{"formula": "CaLa5Ag6", "sg": "No. 65", "xc": "r²SCAN", "real part of the dielectric constant at a wavelength of 633 nm": -2.2, "imaginary part of the dielectric function at 633 nm": 11}
{"formula": "Mg4Zr3", "sg": "No. 139", "xc": "r²SCAN", "real part of the dielectric constant at a wavelength of 633 nm": -3.7, "imaginary part of the dielectric function at 633 nm": 24}